Calculated properties

Compound, Space group, Theory, Calculated band gap [eV]
TlRbCsSb, No. 44, r2SCAN+rVV10, 0.1
VCaLi3N3, No. 148, HSE06, 3.6
C10H9BrN2O3, No. 2, r2SCAN+rVV10, 2.2
Pu3U2O10, No. 12, HSE06, 0.8
Sc11Os4, Fm-3m, r²SCAN, 0.0
PtNa2TeO6, No. 163, HSE06, 4.0
CuIr2Rh6, No. 12, r²SCAN, 0.0
BaTe2F10, No. 15, HSE06, 6.6
Rb3CmBr6, No. 14, r2SCAN+rVV10, 3.7
RuY2, No. 140, r²SCAN, 0.0
Ag2RbCs2F7, No. 139, HSE06, 0.0
Fe5Nb(PO4)6, P1, HSE06, 2.2